Computed values

Q: What does DFT (r2SCAN) give for an O atom (bonded to 3 In at 2.09 to 2.14 Å) in amorphous InGaZnO4 of low density (5.24 g/cm³) (defect-free, quenched sample 5) (remark: such values missed their lab check; a learned potential made the glass)?
A: The ¹⁷O quadrupole coupling constant (C_Q) is 6.33 MHz and the EFG asymmetry parameter η is 0.33.

Task: estimate the DFT (r2SCAN) result for an O atom (bonded to 2 In and 2 Zn; 2.61 Å from the defect) at interstitial H (charge -1; as H on metal; nearest metals In at 1.8 Å, Zn at 1.9 Å, In at 2.7 Å, Zn at 2.8 Å and Zn at 3.6 Å) in amorphous 5:1:3 indium-gallium-zinc oxide (remark: such values missed their lab check; a learned potential made the glass; usually not the lowest form at this charge).
Answer: ¹⁷O quadrupole coupling constant (C_Q) 2.58 MHz and EFG asymmetry parameter η 0.62

Task: estimate the LAK on r²SCAN geometries result for an O atom (bonded to 2 In and 1 Ga at 1.81 to 2.06 Å) in amorphous In-Ga oxide (In:Ga = 1:2) (defect-free, quenched sample 2) (remark: such values missed their lab check; a learned potential made the glass).
Answer: ¹⁷O quadrupole coupling constant (C_Q) 4.71 MHz

Task: estimate the LAK on r²SCAN geometries result for an O atom (bonded to 2 In and 2 Ga; 2.33 Å from the defect) at an O vacancy (charge +2; the missing O was bonded to 1 In and 2 Ga; nearest metals Ga at 2.4 Å, In at 2.5 Å, Ga at 2.9 Å, Ga at 2.9 Å and Ga at 3.3 Å) in amorphous 1:4:1 indium-gallium-zinc oxide (remark: such values missed their lab check; a learned potential made the glass).
Answer: ¹⁷O quadrupole coupling constant (C_Q) 2.20 MHz

Q: What does HSE06 on r²SCAN geometries give for an O atom (bonded to 3 In and 1 Zn at 2.02 to 2.23 Å) in amorphous 1:3:2 indium-gallium-zinc oxide (no defects, quench #2) (remark: such values missed their lab check; a learned potential made the glass)?
A: The ¹⁷O quadrupole coupling constant (C_Q) is -2.29 MHz.

Task: estimate the HSE06 on r²SCAN geometries result for an O atom (bonded to 1 In, 1 Ga and 1 Zn; 3.80 Å from the defect) at interstitial H (charge -1; as H on metal; nearest metals Ga at 1.7 Å, Ga at 1.7 Å, Ga at 2.8 Å, Ga at 3.1 Å and Zn at 3.3 Å) in amorphous 2:1:1 indium-gallium-zinc oxide (remark: such values missed their lab check; a learned potential made the glass; usually not the lowest form at this charge).
Answer: ¹⁷O quadrupole coupling constant (C_Q) 5.44 MHz

Task: estimate the LAK on r²SCAN geometries result for an O atom (neighbours Zn at 1.99 Å (which has 3 O), In at 2.15 Å (6 O), In at 2.17 Å (6 O); 2.88 Å from the defect) at interstitial H (charge -1; as H on metal; nearest metals Zn at 1.6 Å, In at 1.8 Å, In at 3.0 Å, Ga at 3.2 Å and In at 3.2 Å) in amorphous In-Ga-Zn oxide (In:Ga:Zn = 4:1:1) (remark: such values missed their lab check; a learned potential made the glass; usually not the lowest form at this charge).
Answer: ¹⁷O quadrupole coupling constant (C_Q) 2.29 MHz and EFG asymmetry parameter η 0.64

Q: What does DFT (r2SCAN) give for an O atom (bonded to 3 In and 1 Ga at 1.88 to 2.36 Å) in amorphous In-Ga-Zn oxide (In:Ga:Zn = 1:1:2) (defect-free, quenched sample 2) (remark: such values missed their lab check; a learned potential made the glass)?
A: The ¹⁷O quadrupole coupling constant (C_Q) is 1.63 MHz and the EFG asymmetry parameter η is 0.58.

Q: What does LAK on r²SCAN geometries give for an O atom (bonded to 2 In and 1 Zn; 2.72 Å from the defect) at an O vacancy (charge +2; the missing O was bonded to 3 In and 1 Ga; nearest metals Ga at 2.1 Å, In at 2.3 Å, In at 2.4 Å, In at 2.8 Å and Zn at 2.9 Å) in amorphous 3:2:1 indium-gallium-zinc oxide (remark: such values missed their lab check; a learned potential made the glass; includes a lasting rearrangement of the glass)?
A: The ¹⁷O quadrupole coupling constant (C_Q) is 5.03 MHz.

Q: What does HSE06 on r²SCAN geometries give for an O atom (bonded to 4 Zn; to 3 Zn without the defect; 3.00 Å from the defect) at interstitial H (charge -1; as H on metal; nearest metals Ga at 1.5 Å, In at 2.3 Å, Zn at 2.5 Å, Zn at 2.5 Å and Zn at 3.1 Å) in amorphous 1:1:4 indium-gallium-zinc oxide (remark: such values missed their lab check; a learned potential made the glass; usually not the lowest form at this charge; includes a lasting rearrangement of the glass)?
A: The ¹⁷O quadrupole coupling constant (C_Q) is 1.89 MHz.

Q: What does LAK on r²SCAN geometries give for an O atom (bonded to 4 In at 2.16 to 2.37 Å) in amorphous 3:1:1 indium-gallium-zinc oxide (no defects, quench #4) (remark: such values missed their lab check; a learned potential made the glass)?
A: The ¹⁷O quadrupole coupling constant (C_Q) is 2.46 MHz.

Q: What does LAK on r²SCAN geometries give for an O atom (bonded to 3 In; 3.41 Å from the defect) at an O vacancy holding one H (charge +1; as H on metal; the missing O was bonded to 3 In; nearest metals In at 1.9 Å, In at 2.3 Å, In at 2.4 Å, In at 3.4 Å and In at 4.0 Å) in amorphous In2O3 (remark: such values missed their lab check; a learned potential made the glass)?
A: The ¹⁷O quadrupole coupling constant (C_Q) is 4.56 MHz.